Simulation summary

Within r2SCAN on r2SCAN+rVV10 geometries, a C atom (bonded to 3 H and C) of intact adsorbed EtOH on bare (10-10) facet of hexagonal wurtzite ZnO (coverage 0.75 per nm²) is found to have a Bader effective charge of carbon in the ground state of -0.03 e, a Bader charge of C with the core hole (hole charge included) of -1.12 e and a Bader electron gain ΔN of the adsorbate in response to core ionization (overestimates the transferred charge) of 0.13.
SiH3N(CH3)2(ads) → N(CH3)2(ads) + SiH3(ads) on the Si-terminated (10-12) surface of TaSi2 at a CH3 precoverage of 7.9 nm⁻² (1.53 nm² cell) was studied in r2SCAN+rVV10//rev-vdW-DF2 (remark: the same calculation in rev-vdW-DF2 missed its lab check on clean surfaces' barriers; the layer has a lower arrangement that the search missed; the saddle has no imaginary mode on a rigid slab; the surface itself rearranges; the layer rearranges into a higher form than its reference, and a lower one may exist; it binds differently on the clean surface), where its TS energy shift, covered minus clean surface, gas-referenced equals 2.45 eV.
Within G0W0@ωB97X-D3(BJ)//ωB97X-D3(BJ), gaseous Fe(OAc)3 (name: tris(acetato)iron) (remark: not checked against measurements) is found to have a binding energy of occupied level 19, counted from the highest, with levels of like energy grouped of 16.9 eV, a binding energy of occupied level 20, counted from the highest, with levels of like energy grouped of 17.1 eV, a binding energy of occupied level 21, counted from the highest, with levels of like energy grouped of 17.4 eV, a binding energy of occupied level 22, counted from the highest, with levels of like energy grouped of 18.5 eV, a binding energy of occupied level 23, counted from the highest, with levels of like energy grouped of 18.5 eV and a binding energy of occupied level 24, counted from the highest, with levels of like energy grouped of 18.9 eV.
interstitial H near the interface of Al2O3 on Ge(001) (2.2 Å into the Ge from interface 2, the lower (001) face of Ge against Al2O3, bonded to 1 O at charge +1, bonded to 1 Ge at charge -1) was studied in r²SCAN (remark: one site in one model; its depth differs with its charge; the same calculation in HSE06 missed its lab check), where its effective correlation energy U_eff at charge state 0 equals -1.08 eV.
Within HISS, a Ga vacancy near the interface of SiO2 on the polar faces of GaN (3.9 Å into the GaN from interface 2, the N face, (000-1), of GaN against SiO2, at a site bonded to 4 N, Fermi level at the VBM of GaN, against α-Ga) (remark: one site in one model; a hybrid's energy for a metal is a doubtful reference; not checked against measurements) is found to have a defect formation energy E_f for q = 0 of 7.92 eV, a defect formation energy E_f for q = -1 of 9.61 eV and a defect formation energy E_f for q = -2 of 11.82 eV.
Within rev-vdW-DF2, a bilayer of H-MoSTe (S-Mo-Te from the bottom) on H-MoSTe (Te-Mo-S from the bottom) in AbA BaB stacking (sites lettered from the bottom, anions in capitals) (remark: not checked against measurements) is found to have an in-plane rigid-layer mode frequency of 15.0 cm^-1 and a rigid-layer LBM frequency of 32.5 cm^-1.
Within r2SCAN ΔSCF on HSE06 geometries, an N atom (bonded to 3 Ga at 1.87 to 1.90 Å; 2.0 Å from the defect's centre; 4.1 Å into the GaN from the interface at the Ga face (0001) of GaN) at a Ga vacancy (charge +3; 3.4 Å into the GaN from the interface at the Ga face (0001) of GaN) in a stack of Al2O3 on (0001) GaN (remark: atoms' shifts narrowly missed their lab check; one small model of the interface; the glass has partly ordered; includes a wider rearrangement of the stack; atoms move off their sites) is found to have a N 1s core-level shift (CLS) referenced to the same atom in the defect-free cell of -0.68 eV.
Within HISS, a Si dangling bond (backed by two Si and one Ge, a centre of the Pb family) near the interface of SiO2/Si0.5Ge0.5(001) strained to Si (0.9 Å into the Si0.5Ge0.5 from interface 1, total charge 0, reaction: Si-H + H2O → Si-OH + H2) (remark: one path at one site in one model; the reactants have a lower arrangement; not checked against measurements) is found to have an E_a (forward) of 1.59 eV and an E_FS − E_IS of -0.43 eV.
Within ωB97X-D3(BJ), the transition state of the gas-phase ligand exchange GeCl4 + Ga(CH3)3 → GeCl3CH3 + Ga(CH3)2Cl (singlet path) is found to have a magnitude of the imaginary vibrational frequency of 164 cm^-1 and a Hirshfeld charge of the first reactant fragment of -0.04 e.
Within rev-vdW-DF2, cyclic C(CH2CH3)CH2CH2CH2CH2 adsorbed on Al-terminated NiAl(100) is found to have a q_Bader(ads) of -0.84 e, a change in work function due to adsorption of one adsorbate per 1.0 nm² of -0.45 eV and a largest harmonic frequency of the adsorbed species of 3002 cm^-1.
the gas-phase dissociative electron attachment e⁻ + SnCl2(NMe2) → SnCl2 + NMe2⁻ was studied in CCSD(T)//ωB97X-D3(BJ) (remark: not checked against measurements), where its 0 K thermochemical threshold energy equals 0.54 eV.
Ti(i) diffusion in cubic yttrium oxide (No. 206) (path: the lowest for long-range travel, charge +2) was studied in r²SCAN (remark: a rival form or path lies close; the supercell may bias an open shell's anisotropy; a doubtful electronic state; it may have changed its form; not checked against measurements), where its minimum hopping barrier among orientations at ε_biaxial = +2% in the (001) plane equals 1.702 eV.
The ligand transfer F* + SiHCl(CH3)2 → Cl* + SiHF(CH3)2, which hands Cl to the added Hf atom (originally bonded to 6 F) on HfF4(100) with an extra HfF4 formula unit (1.52 nm² cell) was studied in ωB97M-V//r2SCAN+rVV10 (remark: r2SCAN+rVV10 missed its lab check on barriers; a more strongly bound state lies off this path), where its effective activation energy E_a,eff (largest uphill climb from any state to a later one, desorption included) equals 0.79 eV.
Within r²SCAN, a Zn atom (with a share of the trapped electrons; neighbours O at 1.90, 2.03 and 2.09 Å; nearest metal Zn at 2.43 Å; 2.95 Å from the defect) at interstitial H (charge -1; as a hydroxyl; nearest metals Zn at 2.5 Å, Zn at 2.5 Å, In at 2.7 Å, In at 2.9 Å and Zn at 3.0 Å) in amorphous ternary oxide containing indium and zinc in a mole ratio of 1 to 2 (remark: such values missed their lab check; a learned potential made the glass; it may ionize in a larger cell; metals trap two of the electrons, and in HSE06 such forms are almost never as stable as charge +1; includes a lasting rearrangement of the glass) is found to have a ⁶⁷Zn quadrupolar coupling constant C_Q of -18.9 MHz and a η_Q of 0.56.
Within r²SCAN, a lithium substitutional on aluminum paired with an interstitial hydrogen atom in aluminum nitride (AlN) (charge +1, Cs symmetry, local vibrational mode: the only one, mainly a stretch of N-H) (remark: the ground state's spin is unsure) is found to have a harmonic frequency ω of 3474 cm^-1, a harmonic frequency with the defect's H replaced by D of 2530 cm^-1 and a harmonic wavenumber after ¹⁴N → ¹⁵N isotope substitution at an N site 1.02 Å from the defect H atom of 3467 cm^-1.
Within r2SCAN + T-matrix, an antimony substitutional on silicon in β-silicon nitride (No. 176) (charge +1) (remark: not checked against measurements; the defect's scattering is probably a little low; a charged defect's resonance can depend on the cell's size; this method makes the pure crystal's conductivity far too high) is found to have a first (lowest) phonon-scattering resonance frequency, from phase shifts, whether sharp or broad of 4.3 THz.
Within r2SCAN on HSE06 geometries, a calcium substitutional on gallium paired with an iron substitutional on gallium in gallium nitride (GaN) (charge 0, spin 2, about Cs symmetry, nucleus: Ga with 4 N at 1.94 to 1.98 Å, 3.17 Å from the atom with the most spin) (remark: the isotropic part lacks core polarization; in a test radical the isotropic part was over 25% off the all-electron value) is found to have a Fermi contact term for ⁶⁹Ga of 10.5 MHz and a ⁶⁹Ga anisotropic hyperfine parameter b (A∥ = a + 2b) of 1.20 MHz.
Within PBEsol, the band of the O-H stretch of weakly hydrogen-bonded OH bonded to two Al (the lower in wavenumber of 2 such; one mode per cell) at the reacting site before the step O-SiMe3* + Al2Me6 → O-Al2Me5* + SiMe4 (earlier: SiMe3(NMe2) binds at O-H and loses NMe2 as HNMe2) on hydroxylated alpha-Al2O3 (0001) carrying 15.3 × 10¹⁴ bridging OH/cm² (1.4 nm² cell) is found to have a bond length averaged over the stretching bonds of 0.969 Å.
Within transition-state theory on RPBE//r2SCAN+rVV10, the etch step CHF3(g) → CF2 (on 2 Si) + F (on 1 Si) + H (on 1 Si), with the surface's Si-Si parted (CHF3 breaking its C-F bond) on Si(111)-(2×2) in the adatom/rest-atom reconstruction, adsorbate-free (1.54 nm² cell) (remark: not checked against measurements) is found to have a log10(rate/s⁻¹) per free site, from the gas at 1 Torr and 25 °C of -15.9, a log10(rate/s⁻¹) per free site, from the gas at 1 Torr and 250 °C of -8.2 and a log10(rate/s⁻¹) per free site, from the gas at 1 Torr and 600 °C of -3.8.
The etch reaction Ni(s) + CH3COOH(g) → Ni(CH3COO)(g) + 0.5 H2(g) of bulk Ni (Fm-3m) was studied in r2SCAN+rVV10, where its energy of the overall reaction per atom removed equals 3.32 eV.
cyclo[CCCCHCHCH]* → cyclo[CCCCCHCH]* + H* on Si/Ti-terminated Ti5Si3(0001) was studied in harmonic transition-state theory on rev-vdW-DF2 (remark: this method missed its lab check on barriers; the program warned about an electronic state), where its 200 °C forward rate constant, log10(k/s⁻¹) equals -9.8, its 300 °C forward rate constant, log10(k/s⁻¹) equals -5.7, its 400 °C forward rate constant, log10(k/s⁻¹) equals -2.8 and its log10 of the reverse rate coefficient in s⁻¹ per surface site at 300 °C, for unit coverages of the reacting species equals -3.9.
Within RPBE on r2SCAN geometries, Re in solid solution in ruthenium aluminide (RuAl) (No. 221) (rich limits set by the pure elements or spontaneous vacancies, ignoring other compounds) (remark: the same calculation in r2SCAN missed its lab check; this route is in doubt) is found to have an activation energy for Ru-vacancy-mediated diffusion at equilibrium under Ru-rich conditions, referenced to the most stable site of 5.15 eV, an equilibrium activation energy Q for diffusion via Al vacancies in the Ru-rich limit, measured from its lowest-energy site of 6.46 eV, an equilibrium activation energy Q for diffusion via Ru vacancies in the Al-rich limit, measured from its lowest-energy site of 2.34 eV and an activation energy for Al-vacancy-mediated diffusion at equilibrium under Al-rich conditions, referenced to the most stable site of 8.73 eV.
Be migration by the vacancy mechanism in TiSi2 (Fddd) (on Si's site, paired with a vacancy of Si, axes a < b < c) was studied in optB86b-vdW on r2SCAN geometries (remark: the same calculation in r2SCAN missed its lab check), where its activation energy of diffusion at a fixed vacancy concentration equals 0.64 eV.
A molybdenum substitutional on silicon in β-silicon carbide (3C polytype, charge 0, spin 1, about Td symmetry, nucleus: Si with 4 C at 1.88 to 1.89 Å, 6.17 Å from the atom with the most spin, mean of 12 alike) was studied in PBEsol on HSE06 geometries (remark: the isotropic part lacks core polarization), where its Si-29 contact hyperfine constant equals -1.22 MHz and its silicon-29 dipolar hyperfine coupling constant (A∥ − A_iso)/2 equals -0.09 MHz.
Within optB88-vdW//rev-vdW-DF2, H loss from adsorbed Si3H8 to give SiH3SiH2SiH2* and H* on the Co/Si termination of CoSi(100) after preadsorption of 3.4 CO/nm² (1.17 nm² cell) (remark: not checked against measurements; it may split as it lands; an adsorbate has partly split) is found to have a reaction energy E_rxn, non-interacting separate adsorbates of -0.56 eV.
Within DD-RSH-CAM, an indium substitutional on zinc in zinc blende ZnS is found to have a shortest In–S separation, defect charge +1 of 2.43 Å, a displacement of In from the lattice site in charge state +1 of 0.02 Å, a shortest In–S separation, defect charge 0 of 2.54 Å, a displacement of In from the lattice site in charge state 0 of 0.43 Å, a shortest In–S separation, defect charge -1 of 2.61 Å and a displacement of In from the lattice site in charge state -1 of 1.05 Å.
an extra H₂O molecule, whole or dissociated into two OH groups, in amorphous In-Ga oxide (In:Ga = 1:5) (at a site beside a void where it rests at charge 0 as two hydroxyls, with O bonded to Ga at 1.92 Å, In at 2.15 Å, and O bonded to Ga at 1.95 Å, In at 2.18 Å) was studied in HSE06 (remark: a learned potential made the glass; not checked against measurements, and a related check on crystals missed; one site in one model; includes a lasting rearrangement of the glass), where its energy change on splitting the molecule into two hydroxyl groups equals -0.23 eV.
a single Sn atom adsorbed at an A-type, square-microfaceted step of Os(0001) was studied in transition-state theory on PBEsol with r2SCAN+rVV10's prefactor (remark: the same calculation in r2SCAN+rVV10 missed its lab check on barriers), where its hopping rate per path along the step edge, at its foot, at 25 °C equals 190 s⁻¹, its hopping rate per path along the step edge, at its foot, at 100 °C equals 21000 s⁻¹, its hopping rate per path along the step edge, at its foot, at 250 °C equals 4.7e+06 s⁻¹ and its hopping rate per path along the step edge, at its foot, at 400 °C equals 9.4e+07 s⁻¹.
a freestanding (112)-oriented tetragonal HfO2 (P42/nmc) thin film with a thickness of 8 cation layers (indexed on a 3.6 × 3.6 × 5.2 Å cell, with 3 H2O taken up on each face per 36 Å² cell) was studied in LDA on r2SCAN+rVV10 geometries (remark: the same calculation in r2SCAN+rVV10 missed its lab check; the bare film is only metastable; it may have no barrier to the lower form; only metastable), where its energy of adsorption on the initially bare film, per H2O (negative when energetically favoured) equals -1.753 eV.
The reaction Hf-O-H* + ZrCl4 → Hf-O-ZrCl3* + HCl (next cycle's ligand exchange; following O-H* + HfCl4 → O-HfCl3* + HCl and then O-HfCl3* + H2O → O-HfCl2(OH)* + HCl and then O-HfCl2(OH)* + H2O → O-HfCl(OH)2* + HCl and then O-HfCl(OH)2* + H2O → O-Hf(OH)3* + HCl; the grafted Hf is bonded to one O and one OH of the surface) on α-cristobalite SiO2(101) surface with a single-silanol density of 4.9 nm⁻² (1.63 nm² cell) was studied in HSE06-D3(BJ)//r2SCAN+rVV10 (remark: not checked against measurements), where its binding energy before reaction (negative if bound) equals -1.96 eV.
Within PBEsol ΔSCF on r2SCAN+rVV10 geometries, a C atom (bonded to H, 2 C and Pt) of intact adsorbed Pt(MeCp)Me3 on clean GaAs(110) (coverage 0.74 per nm²) (remark: its lab check passed, but had no case like this; partly dissociated, with a bond stretched by over 18%) is found to have a binding energy E_b of the carbon 1s level with respect to the vacuum level of the surface without adsorbates (calibrated to one measured line) of 289.00 eV.
SiBr4 + SiHCl → SiHBrClSiBr3 (insertion, gas phase) was studied in PW6B95-D3(BJ)//ωB97X-D3(BJ) (remark: the same calculation in ωB97M-V missed its lab check on activation energies), where its activation enthalpy ΔH‡ at 298 K for the singlet pathway from isolated reactants equals -7.7 kJ mol⁻¹.